Calculated properties

Task: estimate the r2SCAN+rVV10 result for the reaction Si2H6(g) → SiH3* + SiH3* (dissociative adsorption; the two halves go to neighbouring atoms of two dimers in one row) at whichever two nearby dimer atoms give the lowest path (bare Ge and bare Ge) on clean 2-layer Ge/Si(001)-2×1 (cell cross-section 2.36 nm² parallel to the surface) (remark: this method missed its lab check on barriers).
Answer: activation barrier (from the adsorbed state) 0.90 eV, transition-state energy (relative to the separated reactants) 0.35 eV, reverse barrier 2.05 eV and overall barrier (largest rise from any state to a later one) 0.90 eV

Q: What does rev-vdW-DF2//r2SCAN+rVV10 give for the reaction butanal → C4H8O(H)* (in which the surface's Si-H bond parts, with what it took from the surface in brackets) on Si(100)-2×1:H, with a single H on every dimer atom (cell footprint 1.18 nm²) (remark: r2SCAN+rVV10 missed its lab check on barriers)?
A: The activation barrier (from the adsorbed state) is 1.14 eV and the transition-state energy (relative to the separated reactants) is 0.81 eV.

Task: estimate the ωB97M-V//r2SCAN+rVV10 result for the reaction O-HfCl3* + H2S → O-HfCl2(SH)* + HCl (co-reactant's ligand exchange; following O-H* + HfCl4 → O-HfCl3* + HCl; the grafted Hf is bonded to one O and one OH of the surface) on low-cristobalite SiO2(101) with 4.9 single silanol groups per square nanometre (cell cross-section 1.63 nm² parallel to the surface) (remark: r2SCAN+rVV10 missed its lab check on barriers; a higher saddle may lie on the way; a lower path may exist; the saddle covers only part of the step; the saddle may be that of another motion).
Answer: activation barrier (from the adsorbed state) 1.10 eV, transition-state energy (relative to the separated reactants) 0.56 eV, reverse barrier (from the adsorbed products) 0.05 eV and overall barrier (largest rise from any state to a later one, desorption included) 1.23 eV

Task: estimate the rev-vdW-DF2//r2SCAN+rVV10 result for the reaction N-H* + Hf(MeCp)2Me2 → N-Hf(MeCp)2Me* + CH4 (Hf(MeCp)2Me2 = dimethylbis(methylcyclopentadienyl)hafnium) at a full inhibitor layer of acetic acid (bound by AcOH + NH2* → C2H3O2* + NH3; 4.3 per nm²), less one molecule per cell, on amorphous Si3N4 with 4.3 NH2 and 4.3 NH per 100 Å² of surface (cell footprint 1.16 nm²) (remark: not checked against measurements; crowded by its periodic images; its edge-sharing tetrahedra may be unusually reactive; one patch of a glass that a learned potential made; the slab has a lower form).
Answer: activation barrier (from the adsorbed state) 1.87 eV

Task: estimate the RPBE//r2SCAN+rVV10 result for the reaction O-H* + AlEt3 → O-AlEt2* + C2H6 (first ligand exchange) on a-HfO2 surface, OH coverage 6.7 nm⁻² (cell cross-section 1.19 nm² parallel to the surface) (remark: r2SCAN+rVV10 missed its lab check on barriers; one patch of a glass that a learned potential made).
Answer: activation barrier (from the adsorbed state) 0.20 eV, transition-state energy (relative to the separated reactants) -0.06 eV and reverse barrier (from the adsorbed products) 1.95 eV